First-principles data

Compound & Space group & experiment & Functional & Remark & Result \\
\hline
Cs2TiPo3O12 & R-3m & - & DFT-r2SCAN & - & energy separation between the two highest valence bands 0.08 eV \\
TlTaCl6 & C2/c & - & r²SCAN + SOC & - & valence-band spin splitting 0.00 meV; spin-splitting coefficient αVB 0.00 eV Å; conduction-band spin splitting 0.00 meV; coefficient α of the linear-in-k spin splitting in the conduction band 0.00 eV Å \\
Ni6OF11 & P1 & - & DFT-HSE06 & - & magnitude of the largest Ni magnetic moment within atomic spheres 1.80 Bohr magnetons; magnitude of the largest O magnetic moment within atomic spheres 0.81 Bohr magnetons \\
LaMg6In4 & P-6m2 & - & DFT-r2SCAN & metallic, and in good metals electrons carry most of the heat & K/G 2.65; longitudinal sound velocity 3.92 km s⁻¹; speed of sound (transverse waves) 1.97 km s⁻¹; Debye sound velocity vD 2.20 km s⁻¹; Debye characteristic temperature 226 K; lower limit of lattice thermal conductivity 0.52 W m-1 K-1 \\
YSc3Ni2 & Pmc21 & - & DFT-r2SCAN & - & minimum Sc–Ni interatomic distance 2.53 Å; minimum Y–Ni interatomic distance 2.82 Å \\
ScZnAl & P-6m2 & - & DFT-r2SCAN & - & N_3d(EF) of Sc in states/(eV·Sc atom) 1.28; N_3d(EF) of Zn in states/(eV·Zn atom) 0.018; N_3p(EF) of Al in states/(eV·Al atom) 0.24 \\
C6H6IKO4S & P2_1/c & - & r²SCAN+rVV10 & - & potassium electric field gradient (Vzz) 1.29 ×10²¹ V/m²; (Vxx − Vyy)/Vzz at the K site 0.91; magnitude of the K quadrupole coupling constant 1.89 MHz; K NQR frequency ν_NQR (highest line) 1.07 MHz; sulfur electric field gradient (Vzz) 0.41 ×10²¹ V/m²; (Vxx − Vyy)/Vzz at the S site 0.94 \\
VSi2O6 & Pbca & - & DFT-HSE06 & - & calculated bandgap energy 2.78 eV \\
Cs3CeEr3Se8 & R-3m & - & r²SCAN+rVV10 & - & formation energy -2.00 eV per atom \\
La7OsBr12 & R-3 & - & r²SCAN+rVV10 & - & effective mass of holes in the a–b plane 5.4 m_0; c-axis hole effective mass 0.67 m_0 \\
Nb4GaGeC2 & P-6m2 & - & DFT-r2SCAN & - & number of electrons in occupied 4d states per Nb atom 4.1; occupied Nb 4d band centre relative to EF -3.30 eV; number of electrons in occupied 4s states per Ga atom 1.1; occupied Ga 4s band centre relative to EF -6.45 eV; number of electrons in occupied 4p states per Ga atom 2.1; occupied Ga 4p band centre relative to EF -2.84 eV \\
Cr3Si-type Nb3Pt & - & density 11.5 g/cm³ & DFT-r2SCAN & - & shear modulus μ 87.9 GPa; elastic modulus 232 GPa; Poisson's ratio (μ) 0.32; mass per unit volume 11.4 g cm⁻³; incompressibility K 216 GPa; universal anisotropic index 0.67 \\